{"formula": "gaseous Ga2(C2H7N2)2H4 in the saturated vapor over solid Ga2(C2H7N2)2H4 (C2H7N2 has SMILES CN(C)[NH-])", "case": "molecular crystal, space group Cc, 2 formula units per primitive cell", "xc": "rev-vdW-DF2", "remark": "this method missed its lab check on differences between like compounds; melting and decomposition are ignored; this method overstates metal-organics' vapor pressures, on average over tenfold; this functional's sublimation energies depend on the pseudopotentials", "mole fraction in the saturated vapor at a total pressure of 1 Torr": 1}
{"formula": "Mo(NH)Cl* → MoCl* + NH* on the Mo/N-terminated β-Mo2N(001) surface", "xc": "r2SCAN+rVV10//rev-vdW-DF2", "remark": "the same calculation in rev-vdW-DF2 missed its lab check", "Ea from the adsorbed reactant [eV]": 1.39}
{"formula": "7-layer stack of BN in Ab Bc Ca Ab Bc Ca Ab stacking", "case": "stacking notation starts at the bottom, capitals mark anions", "xc": "rev-vdW-DF2", "remark": "not checked against measurements", "VBM relative to the vacuum level above [eV]": -5.196, "conduction band minimum relative to the top vacuum level [eV]": -1.607}
{"formula": "CoCl2 (10-14) surface", "case": "reaction Co(CH3CN)* + CH3CN(g) → Co(CH3CN)2* at a top Co atom (originally bonded to 5 Cl), periodic surface cell, 1.49 nm² in area", "xc": "RPBE//r2SCAN+rVV10", "remark": "not checked against measurements", "ΔE of ligand uptake [eV]": 0.08}
{"formula": "the gas-phase dissociative electron attachment e⁻ + MoMeF4 → MoF4 + CH3⁻", "xc": "ωB97M-V//ωB97X-D3(BJ)", "remark": "not checked against measurements", "thermodynamic energy threshold E_thr at 0 K [eV]": 1.77}
{"formula": "Si dangling bond (backed by three N) near the interface of SiO2 on Si3N4", "case": "6.8 Å into the a-Si3N4 from interface 1", "xc": "TASK", "remark": "one site in one model; a lower state of another sort isn't counted; the same calculation in HSE06 missed its lab check", "thermodynamic transition level ε(+1/-1) relative to the valence band maximum of amorphous Si3N4 [eV]": 3.20}
{"formula": "the (112) surface of anatase (I41/amd) TiO2", "case": "bare, lowest termination found", "xc": "r2SCAN+rVV10", "remark": "not checked against measurements", "surface energy [J/m²]": 1.18}
{"formula": "SiMeCl3 adsorbed on amorphous Al2O3 with 7.2 OH per nm²", "case": "coverage 0.90 per nm², intact", "xc": "ωB97M-V//r2SCAN+rVV10", "remark": "not checked against measurements; one small patch, and a learned potential made the glass; the surface is metastable, as it has a lower form; at best metastable, as a reacted form is lower in r2SCAN+rVV10; a bond of the surface opens", "ΔE_ads (negative means binding) [eV]": -0.91}